| crystal | symmetry | case | functional | remark | result |
|---|---|---|---|---|---|
| ErMn2Si2(100) slab | #139 | thickness t = 5.7 Å | PBEsol | - | electronic DOS in a window of about ±0.2 eV centered on the Fermi energy 1.899 states/eV per atom; spin polarization P close to the Fermi level -76.74 %; largest on-site spin moment 2.548 Bohr magnetons |
| SrHgO2 | R-3m | (11-20) surface, 11.5 Å film | vdW-DF-C09 | - | electron affinity (EA) 1.9 eV |
| Na2NiPbO4 | P2/m | F substituting for O (next to 3 Na, 2 Ni and 1 Pb), 12.5% F | mTASK | - | total magnetization of the cell 5 Bohr magnetons; largest on-site spin moment 1.726 Bohr magnetons |
| GaIr2Ni5 | #69 | substitutional zinc on the gallium site, 1 out of 4 | r²SCAN+SOC | doubtful: it includes the strain energy of another functional's geometry | substitutional energy 0.5 eV |
| Al2BIr6 | - | (111) surface slab, ~9 Å thick, indexed on the ordered crystal's axes, outermost Al replaced by Cd | MS-PBEl | - | calculated energy band gap 0.0 eV |
| γ-Ti3O5 | C2/c | Li substituting for Ti (site 2 of 2), 1 in 12 | HSE06 | doubtful: it includes the strain energy of another functional's geometry | substitutional energy -0.1 eV |
| full-Heusler Cu2InMn | - | substitutional rhenium on the manganese site, 1 out of 8 | r2SCAN | doubtful | total magnetization of the cell 29.11 Bohr magnetons |
| Mo5W2(101) slab | #139 | thickness t = 9.3 Å | EAM (force field) | - | surface energy γ 2.7 J/m^2 |
| ScCrO3 | Pnma | neutral Cr vacancy, 40-atom cell | r2SCAN | not the ground state | total magnetization of the cell 18 Bohr magnetons; largest on-site spin moment 2.519 Bohr magnetons |
| AlAu2Zr | #225 | - | r²SCAN+SOC | - | Fermi-surface average of v_F 7.417 10⁵ m/s |
| AlInPSb | #156 | - | LDA | - | electronic DOS in a window of about ±0.4 eV centered on the Fermi energy 0.129 states/eV per atom |
| SeTa2Te2 | - | neutral selenium-site vacancy in a sheet, periodic cell with 30 atoms | TASK | doubtful | electron work function 4.4 eV |
| FeGa3Nb2(10-10) slab | #194 | thickness t = 4.4 Å | HISS | - | calculated energy band gap 0.0 eV |
| MnSbTe | P3m1 | sheet, 3 layers | rVV10 | - | average nearest-neighbor distance ⟨d_NN⟩ 2.692 Å; separation of the outermost nuclei along the surface normal 15.08 Å; average spacing between adjacent layers 5.984 Å |
| N4TaZr3 | #166 | neutral zirconium-on-tantalum antisite, 32-atom host supercell, chemical potentials taken from the elemental phases | SG4 | doubtful: it includes the strain energy of another functional's geometry | formation energy E_f -1.7 eV |
| AsCr2(100) slab | #129 | thickness t = 8.7 Å | MS0 | doubtful: it includes the strain energy of another functional's geometry | surface energy γ 1.2 J/m^2 |